Within ωB97X-D3(BJ), the transition state of the gas-phase reaction Si(CH3)3(NHSi(CH3)3) + Si(NH2)4 → Si(CH3)3(NHSi(NH2)3) + Si(CH3)3(NH2) (singlet path; second reactant: a molecular model of an amino group; surface modeled: silicon nitride) is found to have a length of the breaking Si–N bond of 1.87 angstrom, a Mayer bond order of the breaking Si–N bond of 0.79, a length of the breaking H–N bond of 1.56 angstrom, a Mayer bond order of the breaking H–N bond of 0.20, a forming Si–N bond length of 2.30 angstrom and a forming-bond Si-N Mayer BO of 0.45.
Within harmonic transition-state theory on optB88-vdW//rev-vdW-DF2, the Si-transfer step from adsorbed SiSiSi to the Ir(111) surface, SiSiSi* → Si$_2$* + Si* (remark: the same calculation in rev-vdW-DF2 missed its lab check on barriers; an adsorbate's atoms are at most weakly bonded to each other; the barrier may be too low, as DFT didn't follow the whole path; a reactant or product has no intact minimum) is found to have a log10 k$_f$(200 °C) in s⁻¹ of 8.5, a log10 k$_f$(300 °C) in s⁻¹ of 9.2 and a log10 k$_f$(400 °C) in s⁻¹ of 9.8.
The reaction SiH2Cl* → SiH2* + Cl* (decomposition of an adsorbed fragment; the group's Cl moves to a surface Si atom that is three or more bonds from its site, and its Si atom bonds to a surface Si atom that is two bonds from its site) at the two atoms of one dimer (Si-SiH2Cl and Si-Cl) on otherwise clean Si (001)-2×1 surface with −1.5% in-plane lattice strain (2.29 nm² surface cell) was studied in RPBE//r²SCAN+rVV10 (remark: not checked against measurements; a state with two lone dangling bonds may have a lower, spin-polarized form), where its reaction energy (negative = exothermic) equals -0.24 eV.
Within harmonic transition-state theory on rev-vdW-DF2, the H-transfer step from adsorbed CHCCHCCCHCHO to the Ru(10-11) surface, CHCCHCCCHCHO* → CHCCHCCCHCO* + H* (remark: this method missed its lab check on barriers) is found to have a log10 k$_f$(200 °C) in s⁻¹ of 13.0, a log10 k$_f$(300 °C) in s⁻¹ of 13.0, a log10 k$_f$(400 °C) in s⁻¹ of 13.0, a base-10 logarithm of the per-site reverse rate constant in s⁻¹ at 300 °C and unit coverages of 6.9 and a log10 of the reactive uptake coefficient per gas-surface collision at T = 300 °C of 0.0.